DFT-r2SCAN gives Cl occupying a Ni site at the coincidence-site-lattice Σ5 (310)[001] symmetric tilt boundary in fluorite NiSi<sub>2</sub> (solute on a boundary-plane Ni site, areal density one per 0.92 nm²) (remark: not checked against measurements; the solute relaxes over 1 Å off that site) an E<sub>seg</sub> vs. substitutional solute in bulk NiSi<sub>2</sub> (E<sub>seg</sub> < 0: segregation favored) of -2.99 eV.